Calculated properties

AlN(0001), with three F for every four top Al atoms, surface Al atom (bonded to 3 N, and to Br of the adsorbate; 1.8 Å below the adsorbate-free surface's top heavy atom) beside intact adsorbed HBr, coverage 1.00 per nm²; r²SCAN ΔSCF on r²SCAN+rVV10 geometries (remark: its lab check passed, but had no case like this; the slab has an unscreened polarization field; the slab's own field lowers the top's lines by roughly 0.55 eV against the substrate's; at best metastable, as a reacted form is lower; a bond of the surface opens); core-level Al 2p3/2 binding-energy shift (relative to the substrate's own line) 0.29 eV; initial-state part of the Al 2p3/2 shift (relative to the substrate's own line) 0.21 eV
Si0.5Ge0.5(100) with all dimers as OH–Si–Ge–H, alternating in orientation along the row, Al atom (bonded to 3 Cl, and to O of the surface) of intact adsorbed AlCl3, at a coverage of 0.82/nm²; r²SCAN ΔSCF on r²SCAN+rVV10 geometries (remark: not checked against measurements; one random arrangement of the alloy); core-level Al 2p3/2 binding-energy shift (relative to Al bonded to 3 Cl in gaseous AlCl3) -2.70 eV; initial-state part of the Al 2p3/2 shift (relative to Al bonded to 3 Cl in gaseous AlCl3) -1.24 eV; final-state (screening) part of the Al 2p3/2 shift (relative to Al bonded to 3 Cl in gaseous AlCl3) -1.46 eV
clean α-Al2O3(0001) surface, surface Al atom (bonded to 3 O, and to Cl of the adsorbate; 0.4 Å above the adsorbate-free surface's top heavy atom; one of 2 alike) beside intact adsorbed AlMeCl2, at a coverage of 0.73/nm²; HSE06 ΔSCF on r²SCAN+rVV10 geometries (remark: its lab check passed, but had no case like this); core-level Al 2p3/2 binding-energy shift (relative to the substrate's own line) 0.45 eV
amorphous SiO2 with 4.1 F atoms/nm², Al atom (bonded to 3 Cl, and to O of the surface) of intact adsorbed AlCl3, at a coverage of 0.69/nm²; HSE06 ΔSCF on r²SCAN+rVV10 geometries (remark: not checked against measurements; one small patch, and a learned potential made the glass; the surface is metastable, as it has a lower form); core-level Al 2p3/2 binding-energy shift (relative to Al bonded to 3 Cl in gaseous AlCl3) -1.65 eV
bare β-Ga2O3(010), Al atom (in CH3AlCl; bonded to C and Cl, and to 2 O of the surface) of reacted AlMe2Cl (split into CH3AlCl (on Ga and O) and CH3 (on Ga)), coverage 0.73 per nm²; PBEsol ΔSCF on r²SCAN+rVV10 geometries (remark: not checked against measurements; the surface is metastable, as it has a lower form; other products may be lower); core-level Al 2p3/2 binding-energy shift (relative to Al bonded to 2 C and Cl in gaseous AlMe2Cl) -0.50 eV